First-principles data

- baddeleyite (zirconium(IV) oxide), La<sub>Zr</sub>-Ti<sub>Zr</sub>, most stable geometry for each charge state: HSE (remark: the supercell may bias an open shell's anisotropy; not checked against measurements) shift of the defect formation energy on -1.5% hydrostatic volume change, q = -2, Fermi level pinned at the valence band maximum 242 meV, shift of the defect formation energy on +1.5% hydrostatic volume change, q = -2, Fermi level pinned at the valence band maximum -227 meV, strain-induced shift in formation energy under -2% in-plane biaxial strain on (001), q = -2, E<sub>F</sub> = E<sub>VBM</sub> 489 meV, strain-induced shift in formation energy under +2% in-plane biaxial strain on (001), q = -2, E<sub>F</sub> = E<sub>VBM</sub> -451 meV, formation energy change ΔE<sub>form</sub> at the VBM for defect charge -2 (uniaxial stress ∥ [100], -1% strain) 130 meV, formation energy change ΔE<sub>form</sub> at the VBM for defect charge -2 (uniaxial stress ∥ [100], +1% strain) -135 meV
- protonolysis reaction RuH(O)F<sub>3</sub>(g) + H<sub>2</sub>(g) → RuH<sub>2</sub>(O)F<sub>2</sub>(g) + HF(g): ωB97X-D3(BJ) second-reactant H-H bond length for the bond that reacts 0.76 Å, Mayer bond order (MBO) of the second reactant's reacting H–H bond 1.00
- Cl at the Σ9 (221)[1-10] symmetric tilt boundary in body-centred cubic W, GB solute coverage = 1.11 atoms nm⁻²: RPBE (remark: the same calculation in r2SCAN missed its lab check) solute segregation energy from its most stable site in bulk W to the most favourable segregation site (negative for exothermic segregation) -3.08 eV
- gallium zinc oxide (amorphous, 5 Ga per 1 Zn), O atom (bonded to 3 Ga; 2.50 Å from the defect) at an O vacancy (charge +2; the missing O was bonded to 3 Ga; nearest metals Ga at 1.9 Å, Ga at 2.2 Å, Ga at 2.3 Å, Ga at 3.0 Å and Ga at 3.5 Å): r²SCAN (remark: such values missed their lab check; a learned potential made the glass) ¹⁷O QCC (C_Q) 4.41 MHz, electric field gradient asymmetry parameter 0.89
- Si<sub>0.5</sub>Ge<sub>0.5</sub>(100)-(2×1), with one H on each dimer atom, after adsorbing 2.4 HCl per nm², reaction HCl(g) → HCl(surface, split or whole), 1.23 nm² slab cell: HSE06//r2SCAN+rVV10 (remark: r2SCAN+rVV10 missed its lab check on metals; a rebuilt layer, which a real surface needn't reach; one random arrangement of the alloy) average ΔE of reaction over the coverage range from zero to the present coverage -0.75 eV, mean energy of reaction for raising the coverage from 1.6 per nm² to this value -0.89 eV
- solid Li(C17H35N4) (C17H35N4 has SMILES CCN(CC)CCN=C(C)C=C(C)[N-]CCN(CC)CC), molecular solid crystallizing in P-1, primitive cell containing 4 formula units: r2SCAN-D4//rev-vdW-DF2 (remark: the same calculation in rev-vdW-DF2 missed its lab check on differences between like compounds) sublimation energy at 0 K without ZPE 121.5 kJ mol⁻¹, approximate solid-to-gas enthalpy change at 298 K (static energy change − 2RT) 116.5 kJ mol⁻¹, DFT-D4 dispersion term in the electronic sublimation energy 78.4 kJ mol⁻¹
- bare RuAl(110), ordered monolayer of the alkyne C14H26 (R-C≡CH → RCC* + ½ H2, R = dodecyl): BEEF-vdW on rev-vdW-DF2 geometries (remark: not checked against measurements; r2SCAN+rVV10's magnetism here may be an artefact; a small difference, which magnifies errors) reaction energy per additional molecule as coverage goes from 3.19 to 3.99 nm⁻² (negative if favourable) -3.4 eV, reaction energy per additional molecule as coverage goes from 3.99 to 5.32 nm⁻² (negative if favourable) -0.8 eV
- Ga<sub>2</sub>O<sub>3</sub> in the amorphous phase, Ga atom (neighbours O at 1.81, 1.85 and 1.88 Å; H at 1.56 Å; nearest metal Ga at 3.08 Å; 1.56 Å from the defect) at an O vacancy holding one H (charge 0; as H on metal; the missing O was bonded to 3 Ga; nearest metals Ga at 1.9 Å, Ga at 2.1 Å, Ga at 2.3 Å, Ga at 3.1 Å and Ga at 3.1 Å): r²SCAN (remark: a learned potential made the glass; this form is never the stable one in HSE06) N<sub>s</sub>↑ − N<sub>s</sub>↓ in the atom's PAW sphere 0.020 electrons, spin-up minus spin-down p occupancy of the atom's PAW sphere 0.018 electrons, d spin density integrated over the atom's PAW sphere 0.001 electrons
- α-cristobalite SiO<sub>2</sub>(101) surface with 4.9 single silanol groups per nm², band of the O-H stretch of hydrogen-bonded OH bonded to Si (2 modes per cell) at the reacting site before the step Hf-O-H* + InMe3 → Hf-O-InMe2* + CH4 (earlier: HfCl4 binds at O-H and loses Cl as HCl, then H2O replaces the grafted group's Cl with OH, releasing HCl (three times)), 1.6 nm² per periodic cell: r2SCAN+rVV10 (remark: such values missed their lab check in r2SCAN+rVV10; rough for a hydrogen-bonded group) ν<sub>anh</sub> (Morse estimate) 3072 cm⁻¹
- pre-reactive complex of the abstraction Ga(C<sub>2</sub>H<sub>5</sub>)<sub>3</sub> + CF<sub>3</sub> → Ga(C<sub>2</sub>H<sub>4</sub>)(C<sub>2</sub>H<sub>5</sub>)<sub>2</sub> + CHF<sub>3</sub> in the gas phase, in the doublet electronic state: PBE0-D3(BJ)//ωB97X-D3(BJ) (remark: not checked against measurements) H<sub>rel</sub> (298 K, separated reactants as zero) -9.6 kJ mol⁻¹
- gallium zinc oxide (amorphous, 1 Ga per 5 Zn), Zn atom (bonded to 4 O; 3.88 Å from the defect) (the higher in coupling of 2 such) at an O vacancy (charge 0; the missing O was bonded to 4 Zn; nearest metals Zn at 1.5 Å, Zn at 1.5 Å, Zn at 1.9 Å, Zn at 2.4 Å and Zn at 3.4 Å): r²SCAN (remark: such values missed their lab check; a learned potential made the glass) QCC C_Q for Zn-67 16.8 MHz, electric field gradient asymmetry parameter 0.37
- La<sub>2</sub>Si<sub>2</sub>O<sub>7</sub> glass, reaction La-O + H2 → La-H + H-O of one molecule with one La-O bond, one typical site: 2.43 Å bond, attacked La with 8 O neighbors, leaving O with 1 Si and 2 La neighbors, angles to the bond 108° and 157°: PBE0-D3(BJ) on r2SCAN+rVV10 geometries (remark: the same calculation in r2SCAN+rVV10 missed its lab check on reaction energies; a learned potential made the glass; other bonds change too; the search is unsure in glasses with a metal; the attacked bond doesn't fully break) energy of the product minus that of the free molecule plus the empty glass 1.48 eV